Crystal, Symmetry, Case, Method, Remark, Result
HfNb2WN4, P-6m2, -, HSEsol, -, density of states within about 0.2 eV of the Fermi energy 0.301 states/eV per atom
La2Rh2Pd, -, "thin film exposing the (100) face, thickness: approx. 9 Å, indexing: ordered cell, substitution: Pr for outermost La", DFT (PBEsol), -, density of states within about 0.2 eV of the Fermi energy 1.874 states/eV per atom; spin polarisation in the vicinity of the Fermi level 67.18 %; highest spin magnetic moment among all atomic sites 1.918 Bohr magnetons
Re3Ru(100) surface, Imm2, thickness t = 5.5 Å, r2SCAN meta-GGA, -, density of states within about 0.2 eV of the Fermi energy 0.884 states/eV per atom
Y2Co2Zn(100) surface, Immm, thickness t = 4.0 Å, N12, -, density of states within about 0.2 eV of the Fermi energy 0.889 states/eV per atom
V2GaC MAX phase, -, -, DFT (PBEsol), -, density of states within about 0.2 eV of the Fermi energy 0.564 states/eV per atom
SrRuRhP2(100) surface, I-4m2, thickness t = 3.9 Å, DFT (PBEsol), doubtful, density of states within about 0.2 eV of the Fermi energy 0.675 states/eV per atom
TiCu3, P63/mmc, -, HSE06 hybrid DFT, -, density of states within about 0.2 eV of the Fermi energy 0.658 states/eV per atom
MgInSnBi(110) surface, P4mm, thickness t = 12.2 Å, HSE06 hybrid DFT, -, density of states within about 0.2 eV of the Fermi energy 0.396 states/eV per atom
V5Mo, C2/m, -, HISS, -, density of states within about 0.2 eV of the Fermi energy 1.035 states/eV per atom
V2Rh3, Immm, -, HSE06 hybrid DFT, -, density of states within about 0.2 eV of the Fermi energy 0.671 states/eV per atom
Cd4HgO5, I4/m, "(001) surface, 4.7 Å film", r2SCAN meta-GGA, -, density of states within about 0.2 eV of the Fermi energy 0.150 states/eV per atom
Zr4SnC2Sb(11-20) surface, P-6m2, thickness t = 5.1 Å, MS0, doubtful, density of states within about 0.2 eV of the Fermi energy 0.552 states/eV per atom
TaSnSe2, P63/mmc, -, DFT (PBEsol), doubtful, density of states within about 0.2 eV of the Fermi energy 0.380 states/eV per atom
WCoGe(10-10) surface, P-62m, thickness t = 5.2 Å, HSE06 hybrid DFT, -, density of states within about 0.2 eV of the Fermi energy 0.394 states/eV per atom; spin polarisation in the vicinity of the Fermi level 11.83 %; highest spin magnetic moment among all atomic sites 1.997 Bohr magnetons
ZrCoBC, P4/nmm, "(100) surface, 10.1 Å film", r2SCAN meta-GGA, -, density of states within about 0.2 eV of the Fermi energy 0.433 states/eV per atom
TiPt2Cu, P4/mmm, "(110) surface, 11.4 Å film", HSE06 hybrid DFT, -, density of states within about 0.2 eV of the Fermi energy 0.264 states/eV per atom
VTa2NbC4, R3m, "(11-20) surface, 6.2 Å film", DFT (PBEsol), -, density of states within about 0.2 eV of the Fermi energy 0.485 states/eV per atom
Sc2PBi(11-20) surface, R-3m, thickness t = 9.5 Å, r2SCAN+SOC, -, density of states within about 0.2 eV of the Fermi energy 0.549 states/eV per atom
Nb4Mo, I4/m, -, HISS, -, density of states within about 0.2 eV of the Fermi energy 0.950 states/eV per atom
Ti2V3C4, C2/m, "(001) surface, 19.0 Å film", DFT (PBEsol), -, density of states within about 0.2 eV of the Fermi energy 0.561 states/eV per atom
In5P3As2(11-20) surface, R-3m, thickness t = 3.9 Å, DFT (PBEsol), -, density of states within about 0.2 eV of the Fermi energy 0.360 states/eV per atom
Y5ScAl4, P4/mmm, "(110) surface, 7.5 Å film", WC, -, density of states within about 0.2 eV of the Fermi energy 1.310 states/eV per atom
VMo6(10-11) surface, R-3m, thickness t = 3.7 Å, DFT (PBEsol), -, density of states within about 0.2 eV of the Fermi energy 1.238 states/eV per atom
Ag4Cu3Al, R3m, "(11-20) surface, 5.6 Å film", HSE06 hybrid DFT, "doubtful: the k-mesh, or the interpolation on it, may be too coarse", density of states within about 0.2 eV of the Fermi energy 0.236 states/eV per atom